Relaxed structures from a DFT study of GeTe (R3m); polar rhombohedral structure, in uniaxial strain normal to (11-20)

They can include metastable forms, forms that only their symmetry keeps from distorting, and reference structures, such as a clean host or a free molecule. Many lattices were held, and may come from another functional.

The crystal (GeTe), relaxed in r2SCAN with its uniaxial tensile strain held at 1.2% and no other strain:
{"group": "Cm", "cell": {"a": 7.257, "b": 4.24, "c": 4.407, "beta": 123.29}, "sites": [["Ge", "2a", 0.2318, 0, 0.6949], ["Te", "2a", 0.2682, 0.5, 0.3051]]}

The crystal (GeTe), relaxed in r2SCAN with its uniaxial tensile strain held at 3% and no other strain:
{"group": "Cm", "cell": {"a": 7.257, "b": 4.315, "c": 4.407, "beta": 123.29}, "sites": [["Ge", "2a", 0.2316, 0, 0.693], ["Te", "2a", 0.2684, 0.5, 0.307]]}

The crystal (GeTe), relaxed in r2SCAN with its uniaxial tensile strain held at 6% and no other strain:
{"group": "Cm", "cell": {"a": 7.257, "b": 4.441, "c": 4.407, "beta": 123.29}, "sites": [["Ge", "2a", 0.2315, 0, 0.6897], ["Te", "2a", 0.2685, 0.5, 0.3103]]}

The crystal (GeTe), relaxed in r2SCAN with its uniaxial tensile strain held at 9% and no other strain:
{"group": "Cm", "cell": {"a": 7.257, "b": 4.567, "c": 4.407, "beta": 123.29}, "sites": [["Ge", "2a", 0.2308, 0, 0.686], ["Te", "2a", 0.2692, 0.5, 0.314]]}

The crystal (GeTe), relaxed in r2SCAN with its uniaxial tensile strain held at 12% and no other strain:
{"group": "Cm", "cell": {"a": 7.257, "b": 4.692, "c": 4.407, "beta": 123.29}, "sites": [["Ge", "2a", 0.2302, 0, 0.6818], ["Te", "2a", 0.2698, 0.5, 0.3182]]}

The crystal (GeTe), relaxed in r2SCAN with its uniaxial tensile strain held at 15% and no other strain:
{"group": "Cm", "cell": {"a": 7.257, "b": 4.818, "c": 4.407, "beta": 123.29}, "sites": [["Ge", "2a", 0.2297, 0, 0.6771], ["Te", "2a", 0.2703, 0.5, 0.3229]]}

The crystal (GeTe), relaxed in r2SCAN with its uniaxial tensile strain held at 18% and no other strain:
{"group": "Cm", "cell": {"a": 7.257, "b": 4.944, "c": 4.407, "beta": 123.29}, "sites": [["Ge", "2a", 0.2286, 0, 0.6715], ["Te", "2a", 0.2714, 0.5, 0.3285]]}

The crystal (GeTe), relaxed in r2SCAN with its uniaxial tensile strain held at 21% and no other strain:
{"group": "Cm", "cell": {"a": 7.257, "b": 5.07, "c": 4.407, "beta": 123.29}, "sites": [["Ge", "2a", 0.2273, 0, 0.6662], ["Te", "2a", 0.2727, 0.5, 0.3338]]}

The crystal (GeTe), relaxed in r2SCAN with its uniaxial tensile strain held at 27% and no other strain:
{"group": "Cm", "cell": {"a": 7.257, "b": 5.321, "c": 4.407, "beta": 123.29}, "sites": [["Ge", "2a", 0.2235, 0, 0.6522], ["Te", "2a", 0.2765, 0.5, 0.3478]]}

The crystal (GeTe), relaxed in r2SCAN with its uniaxial tensile strain held at 30% and no other strain:
{"group": "Cm", "cell": {"a": 7.257, "b": 5.447, "c": 4.407, "beta": 123.29}, "sites": [["Ge", "2a", 0.2206, 0, 0.6435], ["Te", "2a", 0.2794, 0.5, 0.3565]]}

The crystal (GeTe), relaxed in r2SCAN with its uniaxial tensile strain held at 24% and no other strain:
{"group": "Cm", "cell": {"a": 7.257, "b": 5.195, "c": 4.407, "beta": 123.29}, "sites": [["Ge", "2a", 0.2257, 0, 0.6594], ["Te", "2a", 0.2743, 0.5, 0.3406]]}

The crystal (GeTe), relaxed in PBEsol with its uniaxial tensile strain held at 1.2% and no other strain:
{"group": "Cm", "cell": {"a": 7.213, "b": 4.214, "c": 4.231, "beta": 124.63}, "sites": [["Ge", "2a", 0.2388, 0, 0.7156], ["Te", "2a", 0.2612, 0.5, 0.2844]]}

The crystal (GeTe), relaxed in PBEsol with its uniaxial tensile strain held at 3% and no other strain:
{"group": "Cm", "cell": {"a": 7.213, "b": 4.289, "c": 4.231, "beta": 124.63}, "sites": [["Ge", "2a", 0.2386, 0, 0.7134], ["Te", "2a", 0.2614, 0.5, 0.2866]]}

The crystal (GeTe), relaxed in PBEsol with its uniaxial tensile strain held at 6% and no other strain:
{"group": "Cm", "cell": {"a": 7.213, "b": 4.414, "c": 4.231, "beta": 124.63}, "sites": [["Ge", "2a", 0.2391, 0, 0.7097], ["Te", "2a", 0.2609, 0.5, 0.2903]]}

The crystal (GeTe), relaxed in PBEsol with its uniaxial tensile strain held at 9% and no other strain:
{"group": "Cm", "cell": {"a": 7.213, "b": 4.539, "c": 4.231, "beta": 124.63}, "sites": [["Ge", "2a", 0.2396, 0, 0.7059], ["Te", "2a", 0.2604, 0.5, 0.2941]]}

The crystal (GeTe), relaxed in PBEsol with its uniaxial tensile strain held at 12% and no other strain:
{"group": "Cm", "cell": {"a": 7.213, "b": 4.664, "c": 4.231, "beta": 124.63}, "sites": [["Ge", "2a", 0.2396, 0, 0.7008], ["Te", "2a", 0.2604, 0.5, 0.2992]]}

The crystal (GeTe), relaxed in PBEsol with its uniaxial tensile strain held at 15% and no other strain:
{"group": "Cm", "cell": {"a": 7.213, "b": 4.789, "c": 4.231, "beta": 124.63}, "sites": [["Ge", "2a", 0.239, 0, 0.6945], ["Te", "2a", 0.261, 0.5, 0.3055]]}

The crystal (GeTe), relaxed in PBEsol with its uniaxial tensile strain held at 18% and no other strain:
{"group": "Cm", "cell": {"a": 7.213, "b": 4.914, "c": 4.231, "beta": 124.63}, "sites": [["Ge", "2a", 0.2386, 0, 0.6873], ["Te", "2a", 0.2614, 0.5, 0.3127]]}

The crystal (GeTe), relaxed in PBEsol with its uniaxial tensile strain held at 21% and no other strain:
{"group": "Cm", "cell": {"a": 7.213, "b": 5.039, "c": 4.231, "beta": 124.63}, "sites": [["Ge", "2a", 0.2391, 0, 0.6801], ["Te", "2a", 0.2609, 0.5, 0.3199]]}

The crystal (GeTe), relaxed in PBEsol with its uniaxial tensile strain held at 30% and no other strain:
{"group": "Cm", "cell": {"a": 7.213, "b": 5.414, "c": 4.231, "beta": 124.63}, "sites": [["Ge", "2a", 0.2368, 0, 0.6557], ["Te", "2a", 0.2632, 0.5, 0.3443]]}

The crystal (GeTe), relaxed in PBEsol with its uniaxial tensile strain held at 33% and no other strain:
{"group": "Cm", "cell": {"a": 7.213, "b": 5.539, "c": 4.231, "beta": 124.63}, "sites": [["Ge", "2a", 0.2329, 0, 0.6431], ["Te", "2a", 0.2671, 0.5, 0.3569]]}

The crystal (GeTe), relaxed in PBEsol with its uniaxial tensile strain held at 27% and no other strain:
{"group": "Cm", "cell": {"a": 7.213, "b": 5.289, "c": 4.231, "beta": 124.63}, "sites": [["Ge", "2a", 0.2388, 0, 0.6651], ["Te", "2a", 0.2612, 0.5, 0.3349]]}

The crystal (GeTe), relaxed in PBEsol with its uniaxial tensile strain held at 24% and no other strain:
{"group": "Cm", "cell": {"a": 7.213, "b": 5.164, "c": 4.231, "beta": 124.63}, "sites": [["Ge", "2a", 0.2397, 0, 0.6739], ["Te", "2a", 0.2603, 0.5, 0.3261]]}

The crystal (GeTe), relaxed in RPBE with its uniaxial tensile strain held at 1.2% and no other strain:
{"group": "Cm", "cell": {"a": 7.38, "b": 4.312, "c": 4.513, "beta": 123.03}, "sites": [["Ge", "2a", 0.231, 0, 0.6922], ["Te", "2a", 0.269, 0.5, 0.3078]]}

The crystal (GeTe), relaxed in RPBE with its uniaxial tensile strain held at 3% and no other strain:
{"group": "Cm", "cell": {"a": 7.38, "b": 4.388, "c": 4.513, "beta": 123.03}, "sites": [["Ge", "2a", 0.2311, 0, 0.6902], ["Te", "2a", 0.2689, 0.5, 0.3098]]}

The crystal (GeTe), relaxed in RPBE with its uniaxial tensile strain held at 6% and no other strain:
{"group": "Cm", "cell": {"a": 7.38, "b": 4.516, "c": 4.513, "beta": 123.03}, "sites": [["Ge", "2a", 0.2312, 0, 0.6867], ["Te", "2a", 0.2688, 0.5, 0.3133]]}

The crystal (GeTe), relaxed in RPBE with its uniaxial tensile strain held at 9% and no other strain:
{"group": "Cm", "cell": {"a": 7.38, "b": 4.644, "c": 4.513, "beta": 123.03}, "sites": [["Ge", "2a", 0.2307, 0, 0.6828], ["Te", "2a", 0.2693, 0.5, 0.3172]]}

The crystal (GeTe), relaxed in RPBE with its uniaxial tensile strain held at 12% and no other strain:
{"group": "Cm", "cell": {"a": 7.38, "b": 4.772, "c": 4.513, "beta": 123.03}, "sites": [["Ge", "2a", 0.2299, 0, 0.6781], ["Te", "2a", 0.2701, 0.5, 0.3219]]}

The crystal (GeTe), relaxed in RPBE with its uniaxial tensile strain held at 15% and no other strain:
{"group": "Cm", "cell": {"a": 7.38, "b": 4.9, "c": 4.513, "beta": 123.03}, "sites": [["Ge", "2a", 0.2289, 0, 0.6728], ["Te", "2a", 0.2711, 0.5, 0.3272]]}

The crystal (GeTe), relaxed in RPBE with its uniaxial tensile strain held at 18% and no other strain:
{"group": "Cm", "cell": {"a": 7.38, "b": 5.028, "c": 4.513, "beta": 123.03}, "sites": [["Ge", "2a", 0.228, 0, 0.6672], ["Te", "2a", 0.272, 0.5, 0.3328]]}

The crystal (GeTe), relaxed in RPBE with its uniaxial tensile strain held at 21% and no other strain:
{"group": "Cm", "cell": {"a": 7.38, "b": 5.155, "c": 4.513, "beta": 123.03}, "sites": [["Ge", "2a", 0.2266, 0, 0.6612], ["Te", "2a", 0.2734, 0.5, 0.3388]]}

The crystal (GeTe), relaxed in RPBE with its uniaxial tensile strain held at 27% and no other strain:
{"group": "Cm", "cell": {"a": 7.38, "b": 5.411, "c": 4.513, "beta": 123.03}, "sites": [["Ge", "2a", 0.2221, 0, 0.6466], ["Te", "2a", 0.2779, 0.5, 0.3534]]}

The crystal (GeTe), relaxed in RPBE with its uniaxial tensile strain held at 24% and no other strain:
{"group": "Cm", "cell": {"a": 7.38, "b": 5.283, "c": 4.513, "beta": 123.03}, "sites": [["Ge", "2a", 0.2244, 0, 0.6539], ["Te", "2a", 0.2756, 0.5, 0.3461]]}

The crystal (GeTe), relaxed in RPBE with its uniaxial tensile strain held at 30% and no other strain:
{"group": "Cm", "cell": {"a": 7.38, "b": 5.539, "c": 4.513, "beta": 123.03}, "sites": [["Ge", "2a", 0.219, 0, 0.6367], ["Te", "2a", 0.281, 0.5, 0.3633]]}
